{"compound": "In-Sn compound In4Sn", "space_group": "C2/m", "method": "r2SCAN meta-GGA", "remark": "elastically unstable", "elastic constant C11 [GPa]": 54.8, "elastic constant C12 [GPa]": 39.6, "elastic constant C13 [GPa]": 30.8, "elastic constant C22 [GPa]": 49.8, "elastic constant C23 [GPa]": 41.5, "elastic constant C33 [GPa]": 52.8}
{"compound": "Li-Tm-Sn compound LiTmSn", "space_group": "P63mc", "method": "r2SCAN meta-GGA", "ħω_p [eV]": 1.94, "r.m.s. Fermi speed [×10⁵ m/s]": 4.23, "bulk resistivity × electron mean free path [×10⁻¹⁶ Ω m²]": 59.0, "plasma frequency along the direction where it is lowest [eV]": 1.72, "maximum Drude plasma frequency [eV]": 2.04, "resistivity × MFP along the best axis [×10⁻¹⁶ Ω m²]": 55.8}
{"compound": "La5GaSe4", "space_group": "I4/m", "method": "r²SCAN+rVV10", "shear modulus G [GPa]": 37.1, "Young modulus [GPa]": 94.3, "lateral contraction ratio ν": 0.27, "volumetric mass density [g/cm³]": 6.23, "bulk modulus of elasticity [GPa]": 68.4, "A^U": 1.9}
{"compound": "barium magnesium hydride Ba2Mg3H10", "space_group": "C2/m", "method": "r2SCAN meta-GGA", "NN Mg–H separation [angstrom]": 1.89, "NN Ba–H separation [angstrom]": 2.62}
{"compound": "Ta-V compound Ta7V6", "space_group": "R-3m", "method": "r2SCAN meta-GGA", "ρ × λ (worst axis) [×10⁻¹⁶ Ω m²]": 22.1}
{"compound": "iridium platinum antimonide IrPt3Sb8", "space_group": "R-3", "method": "r2SCAN meta-GGA", "optical reflectivity R at 450 nm [%]": 57, "optical reflectivity R at 550 nm [%]": 56, "optical reflectivity R at 633 nm [%]": 53, "optical reflectivity R at 650 nm [%]": 53}
{"compound": "YRhPt2", "space_group": "P4/mmm", "method": "r2SCAN meta-GGA", "reflectance dip wavelength [nm]": 570, "reflectance at the local minimum of the reflection spectrum [%]": 42}
{"compound": "CuPuGeTe3", "space_group": "P21/m", "method": "r²SCAN+rVV10", "⟨V_Bader⟩(Cu) [Å3]": 14.2, "⟨V_Bader⟩(Pu) [Å3]": 23.1, "⟨V_Bader⟩(Ge) [Å3]": 19.1, "⟨V_Bader⟩(Te) [Å3]": 35.8}
{"compound": "K2Hf3OF12", "space_group": "R-3m", "method": "r2SCAN meta-GGA", "energy spacing of the two uppermost valence bands [eV]": 0.00}
{"compound": "LaTiSi2O7", "space_group": "C2", "method": "r²SCAN+U", "theoretical Eg^dir [eV]": 2.18}
{"compound": "CaCu4Al", "space_group": "Cmmm", "method": "r2SCAN meta-GGA", "interband ε2 at 0.5 eV": 66, "interband ε2 at 0.75 eV": 32, "interband ε2 at 1 eV": 16, "interband ε2 at 1.25 eV": 15, "interband ε2 at 1.5 eV": 12, "interband ε2 at 2 eV": 6.0}
{"compound": "C16H10Cl4O6Zn", "space_group": "P-1", "method": "r²SCAN+rVV10", "energy above the hull (EAH) [meV per atom]": 284, "cohesion energy [eV per atom]": 5.00, "volumetric mass density [g/cm³]": 1.94}
{"compound": "yttrium nickel copper antimonide Y2Ni4CuSb3", "space_group": "P-4m2", "method": "r2SCAN meta-GGA", "unscreened free-electron (Drude) plasma energy [eV]": 3.64, "smallest principal value of unscreened ħω_p [eV]": 2.64, "lowest bulk plasmon energy [eV]": 15.56, "solar absorptance at zero transmittance [%]": 47, "luminous transmittance T_lum for a 10 nm thin film [%]": 38, "bandwidth of hyperbolic dispersion [eV]": 0.00}
{"compound": "Zr-Ti-Fe compound ZrTiFe2", "space_group": "P4/mmm", "method": "r2SCAN meta-GGA", "number of electrons in occupied 4d states per Zr atom": 3.3, "normalized first moment of the occupied Zr 4d projected density of states about EF [eV]": -2.23, "number of electrons in occupied 3d states per Ti atom": 2.9, "normalized first moment of the occupied Ti 3d projected density of states about EF [eV]": -1.64, "number of electrons in occupied 3d states per Fe atom": 6.9, "normalized first moment of the occupied Fe 3d projected density of states about EF [eV]": -1.95}
{"compound": "Rb2H7P3O9", "space_group": "P-1", "method": "r2SCAN meta-GGA", "elastic constant C44 [GPa]": 8.1, "elastic constant C55 [GPa]": 8.9, "elastic constant C66 [GPa]": 4.2, "elastic constant C14 [GPa]": -1.0, "elastic constant C15 [GPa]": -1.9, "elastic constant C16 [GPa]": 1.3}
{"compound": "Sc2Mo4Ni3C3", "space_group": "C2/c", "method": "r2SCAN meta-GGA", "magnetization [T]": 0.11, "spin polarization at EF [%]": 0.0}
{"compound": "strontium magnesium germanide Sr3Mg4Ge4", "space_group": "Immm", "method": "r2SCAN meta-GGA", "shear modulus G [GPa]": 40.1, "Young modulus [GPa]": 94.3, "lateral contraction ratio ν": 0.18, "volumetric mass density [g/cm³]": 4.05, "bulk modulus of elasticity [GPa]": 48.2, "A^U": 0.23}
{"compound": "palladium gold antimonide Pd12Au6Sb", "space_group": "R-3", "method": "r2SCAN meta-GGA", "density of states at the Fermi level with spin-orbit coupling [per eV per atom]": 0.58}
{"compound": "Y-Hf-Cu-Ga compound YHfCu2Ga2", "space_group": "P-6m2", "method": "r2SCAN meta-GGA", "⟨V_Bader⟩(Y) [Å3]": 16.4, "⟨V_Bader⟩(Hf) [Å3]": 14.4, "⟨V_Bader⟩(Cu) [Å3]": 17.5, "⟨V_Bader⟩(Ga) [Å3]": 20.1}
{"compound": "CsK2Mn(PO4)2", "space_group": "C2/m", "method": "r²SCAN+U", "⟨V_Bader⟩(Cs) [Å3]": 31.4, "⟨V_Bader⟩(K) [Å3]": 17.7, "⟨V_Bader⟩(Mn) [Å3]": 8.1, "⟨V_Bader⟩(P) [Å3]": 2.8, "⟨V_Bader⟩(O) [Å3]": 15.0}
{"compound": "CoAu2Zn8", "space_group": "Immm", "method": "r2SCAN meta-GGA", "ρ × λ (worst axis) [×10⁻¹⁶ Ω m²]": 28.6}
{"compound": "PaHBr2", "space_group": "R3m", "method": "r²SCAN+rVV10", "site-resolved magnetic moment (Pa) [μB]": 1.16, "site-resolved magnetic moment (H) [μB]": 0.03}
{"compound": "Na2HfI6", "space_group": "R-3", "method": "r²SCAN shifted to the HSE06 gap + spin-orbit coupling", "long-wavelength refractive index": 2.11, "optical dielectric constant": 4.45, "optical constant n at 589 nm": 2.26, "birefringence in the long-wavelength limit": 0.016, "Δn at 589 nm": 0.030, "constringence": 7.9}
{"compound": "C17H17N3O3", "space_group": "P-1", "method": "r²SCAN+rVV10", "CBM effective mass [m_0]": 4.00}